Formula	Symmetry	Case	Method	Remark	Result
Y3Au7Ga4	P-1, #2	neutral vacancy on the yttrium sublattice (VY) (site 2 of 2), 28-atom cell, μi = μi(pure element)	PET-MAD-S 1.6 (machine-learned potential)	-	E_form 3.59 eV
Mg2Nb2O7	P-1, #2	neutral niobium self-interstitial (Nb_i), 44-site supercell	hybrid DFT (HSE06)	-	calculated largest energy gap near the Fermi level 2.614 eV; calculated highest occupied to lowest unoccupied eigenvalue gap 1.381 eV; net μ_spin per cell 1 μ_B; maximum local spin moment 0.524 μ_B
(11-20)-oriented Cd3ZnS3Te surface	R3m, #160	4.1-Å-thick slab	DFT (PBEsol)	-	ionization potential 5.30 eV
zinc titanium nitride	I-42d, #122	neutral titanium on the zinc site (TiZn), 40-atom cell, μi = μi(pure element)	hybrid DFT (HSE06)	doubtful: it includes the strain energy of another functional's geometry	E_form -1.08 eV
Mn2CoAl	F-43m, #216	silicon replacing cobalt (SiCo), 1 of 8 replaced	DFT (r2SCAN)	-	cell parameter a 5.983 angstrom; average bond length at the dopant site (8 nearest neighbors) 2.681 angstrom; atomic volume change ΔΩ/Ω0 3.825 %
(110)-oriented TiNi4 surface	I4/m, #87	4.0-Å-thick slab	MS1	doubtful: the average over energy may be far from the value at the Fermi level itself, and can even change the other way	density of states within about 0.2 eV of the Fermi energy 1.449 states/eV per atom
AlGa2S3	Cm, #8	-	rev-vdW-DF2	doubtful	hole effective mass mh* harmonically averaged over directions 0.894 m0
CaOBr	-	selenium replacing bromine (SeBr) in a sheet, 1 of 8 replaced	MACE-MPA-0 (machine-learned potential)	-	substitution energy E_sub 2.31 eV